DFT results

## body-centered cubic Li, Hf on a lattice site, 1/54 substitution
PBE results
DOS near EF (about ±0.4 eV): 0.534 states/eV per atom